Simulation summary

1. a-InZnO (In:Zn = 2:1), O atom (bonded to 2 In and 2 Zn; 3.81 Å from the defect) at an O vacancy holding two H (charge +2; as one H on metal and a hydroxyl; the missing O was bonded to 4 In; nearest metals In at 2.1 Å, In at 2.3 Å, In at 2.3 Å, In at 2.7 Å and Zn at 3.7 Å): r²SCAN (remark: not checked against measurements; a learned potential made the glass; without the cell's charged background, about 0.2 eV higher per unit of positive charge; with the core hole its sign may differ) O 1s BE shift (initial state only) vs. mean O BE of the defect-free film -0.17 eV, O 1s binding energy shift without final-state effects, relative to the same atom in the absence of the defect -0.03 eV
2. amorphous In-Ga-Zn oxide (In:Ga:Zn = 3:2:1), O atom (bonded to 3 In and 1 Ga; 2.78 Å from the defect) at an O vacancy holding two H (charge +2; as one H on metal and a hydroxyl; the missing O was bonded to 2 In and 2 Ga; nearest metals Ga at 1.7 Å, In at 2.3 Å, In at 2.4 Å, Ga at 2.6 Å and In at 3.5 Å): r²SCAN (remark: not checked against measurements; a learned potential made the glass; without the cell's charged background, about 0.2 eV higher per unit of positive charge; with the core hole its sign may differ) O 1s BE shift (initial state only) vs. mean O BE of the defect-free film 0.23 eV, O 1s binding energy shift without final-state effects, relative to the same atom in the absence of the defect 0.43 eV